Simulation summary

Within HISS, nickel arsenic sulfide (NiAsS) [Pmn21] is found to have an average DOS within approximately ±0.2 eV of the Fermi level of 0.395 states/eV per atom. Within AM05, ZnIn [I41/amd] (at the lattice parameters of InSn) is found to have an average DOS within approximately ±0.2 eV of the Fermi level of 0.484 states/eV per atom and an average Fermi velocity of 12.15 10⁵ m/s. Within r²SCAN, RhIr5Si4 [C2/m] is found to have an average DOS within approximately ±0.2 eV of the Fermi level of 0.210 states/eV per atom. Within PBEsol, PtPd2ReO6 [Cmmm] is found to have an average DOS within approximately ±0.2 eV of the Fermi level of 0.601 states/eV per atom. Within MS2, Ir2BaSb2 [I4/mmm] is found to have an average DOS within approximately ±0.2 eV of the Fermi level of 0.535 states/eV per atom. Within HSE06, AlCuMo [I4mm] is found to have an average DOS within approximately ±0.2 eV of the Fermi level of 0.345 states/eV per atom and an average Fermi velocity of 5.760 10⁵ m/s. Within LDA, TlAuBa2O4 [P4/mmm] is found to have an average DOS within approximately ±0.2 eV of the Fermi level of 0.043 states/eV per atom. Zn2NiAg [P4/mmm] (at the lattice parameters of RhNiZn2) was studied in r²SCAN, where its average DOS within approximately ±0.2 eV of the Fermi level equals 0.392 states/eV per atom, its average Fermi velocity equals 7.692 10⁵ m/s, its largest on-site spin moment equals 0.000 Bohr magnetons, its unscreened plasma energy averaged over polarisation directions equals 7.484 eV, its free-carrier plasma energy in the ab plane equals 7.691 eV and its c-axis Drude plasma frequency equals 7.053 eV.